DFT results

Q: What does r²SCAN give for aluminum replacing zinc (AlZn) (site 1 of 2) in MgCdZn2Se4 in P3m1 (1 in 8)?
A: The unit-cell edge length a is 4.159 Å, the c lattice constant is 13.62 Å, the average distance from the dopant site to its 4 nearest neighbors is 2.468 Å and the relative variation of the volume per atom is 1.523 %.

Task: estimate the PBEsol result for the (10-10) surface of Ni2Si in P-62m (16.6 Å film).
Answer: surface energy per unit area 2.38 J m-2

Q: What does PBEsol give for a (0 0 1) slab of Hf2TiC2 in C2/m (5.9 Å film)?
A: The electron work function is 2.92 eV.

When KNa2Sb (Fm-3m) is measured, the electron affinity is 1 eV.
Task: estimate the vdW-DF-cx result for a (1 1 0) slab of KNa2Sb in Fm-3m (5.4 Å film).
Answer: CBM depth below vacuum 1.41 eV

Task: estimate the AM05 result for Ga3Al10Zn2P6As9 in P1 (close pair) (remark: doubtful: it includes the strain energy of another functional's geometry).
Answer: defect pairing energy (negative when pairing is favourable) 0.042 eV

Task: estimate the PBEsol result for a (11-20)-oriented film of MgYPt4Al2 (about 9 Å thick (on the ordered crystal's own axes), with Li for the outermost Mg).
Answer: average nearest-neighbour interatomic distance 2.568 Å, thickness between the outermost atoms 7.362 Å and nearest-neighbor distance between a substituted site and the rest of the film 2.516 Å

Q: What does HSE06 give for Mn2Pt6Ni in Fmmm (remark: not the ground state; doubtful: it includes the strain energy of another functional's geometry)?
A: The formation energy from the elements is -0.48 eV atom⁻¹.

Task: estimate the HSE06 result for CaPtSiGe2 in I4mm.
Answer: electronic density of states near the Fermi level (within about 0.2 eV) 0.277 states/eV per atom

Q: What does r²SCAN give for Li substituting for Ag in Ba2AgZn4Al3 in P-4m2 (1 in 4)?
A: The substitution energy is -0.04 eV.

Task: estimate the LDA result for a sheet of Sn4TeS7 in P3m1 (1 layer).
Answer: formation energy from the elements -0.37 eV atom⁻¹

Q: What does HISS give for a (0 1 0) slab of CdSiPAs in Cc (4.1 Å film)?
A: The IP is 6.15 eV.

Q: What does LC-ωPBE give for arsenic replacing bismuth (AsBi) in Cs2LiBi in Cmcm (1 in 8)?
A: The calculated largest gap near EF is 5.279 eV and the calculated electronic gap between occupied and empty levels is 5.279 eV.

Q: What does r²SCAN give for S substituting for F (next to 1 V) in Cs2VF4 in I4/mmm (1 in 20) (remark: not the ground state; doubtful: the run may have ended in a false, metastable or unconverged electronic or spin state)?
A: The substitution energy is 3.74 eV.

Q: What does PBEsol give for Pb substituting for V in YVO4 in I41/amd (1 in 6) (remark: doubtful)?
A: The net magnetic moment of the simulation cell (spin only) is 0.997 μB and the largest on-site spin moment is 0.138 μB.

Q: What does PBEsol+D3(BJ) give for a (1 0 0) slab of Sr5Se4Te in I4/m (5.0 Å film)?
A: The calculated E_gap is 2.66 eV.

Q: What does PBEsol give for a neutral iron vacancy (VFe) in FePd6Al in P4/mmm (32-atom cell)?
A: The electronic density of states near the Fermi level (within about 0.4 eV) is 0.867 states/eV per atom, the degree of spin polarisation around EF is -6.98 %, the net magnetic moment of the simulation cell (spin only) is 12.06 μB and the largest on-site spin moment is 3.286 μB.

Task: estimate the HISS+SOC result for a (11-20) slab of LiNbO2 (lithium niobite) in R3m (10.1 Å film) (remark: doubtful: it includes the strain energy of another functional's geometry).
Answer: surface energy per unit area 2.47 J m-2

Task: estimate the vdW-DF2 result for sulfur replacing phosphorus (SP) (site 1 of 3) in In8P3As2Sb3 in Cm (1 in 9) (remark: doubtful: it includes the strain energy of another functional's geometry).
Answer: substitution energy -0.77 eV

Task: estimate the HSE06 result for a (1 0 0) slab of Zr2Zn3 in Fdd2 (9.3 Å film).
Answer: electronic density of states near the Fermi level (within about 0.2 eV) 0.866 states/eV per atom

Task: estimate the optPBE-vdW result for a (0 1 0) slab of ScCuGa2 in Cmcm (9.6 Å film) (remark: doubtful: it includes the strain energy of another functional's geometry).
Answer: surface energy per unit area 1.18 J m-2

Q: What does HSE06+D3 give for Cd4IBr7 in Pm?
A: The calculated E_gap is 3.26 eV.

Task: estimate the vdW-DF3-opt2 result for a neutral tantalum vacancy (Vac_Ta) (next to 6 Ge, 7 Ta and 1 V) in Ta9VGe6 in Amm2 (32-atom cell).
Answer: electronic density of states near the Fermi level (within about 0.4 eV) 0.574 states/eV per atom

Q: What does HSE06 give for As substituting for Te in Cd4MnSe4Te in I-4 (1 in 4)?
A: The calculated largest gap near EF is 1.141 eV, the net magnetic moment of the simulation cell (spin only) is 19 μB and the largest on-site spin moment is 4.453 μB.

Task: estimate the r²SCAN result for FeNiPt in Cmcm.
Answer: electronic density of states near the Fermi level (within about 0.4 eV) 0.601 states/eV per atom, degree of spin polarisation around EF -52.80 % and largest on-site spin moment 3.261 μB

Q: What does PBEsol give for InGa6P4Sb3 in Cm?
A: The formation energy from the elements is -0.20 eV atom⁻¹.

Q: What does r2SCAN+rVV10 give for a sheet of Pt3NiO8 in R-3m (1 layer)?
A: The formation energy from the elements is -0.59 eV atom⁻¹.

Q: What does rVV10 give for Cl substituting for Se in W3MoS6Se2 in Imm2 (1 in 4)?
A: The calculated largest gap near EF is 0.728 eV and the calculated electronic gap between occupied and empty levels is 0.000 eV.

Q: What does HSE06 give for neutral lanthanum on the strontium site (LaSr) in SrLaSi3 in Cmcm (30-atom cell)?
A: The electronic density of states near the Fermi level (within about 0.4 eV) is 0.453 states/eV per atom.

Task: estimate the HSE06 result for neutral gold on the lanthanum site (AuLa) in CaLaAuSn in F-43m (32-atom cell, from the pure elements) (remark: doubtful: it includes the strain energy of another functional's geometry).
Answer: E_f 2.21 eV

Task: estimate the HSE06 result for aluminum replacing mercury (AlHg) (site 1 of 2) in Cd3Hg2Zn2S7 in Cm (1 in 6).
Answer: calculated largest gap near EF 1.369 eV and calculated electronic gap between occupied and empty levels 0.000 eV

Task: estimate the r²SCAN result for neutral hafnium on the iridium site (HfIr) (11-fold site) in HfIr6Si4 in P-6m2 (33-atom cell).
Answer: electronic density of states near the Fermi level (within about 0.4 eV) 0.342 states/eV per atom

Q: What does vdW-DF-C09 give for a sheet of KPb2C2O6F in P63/mmc (1 layer)?
A: The CBM depth below vacuum is 1.96 eV.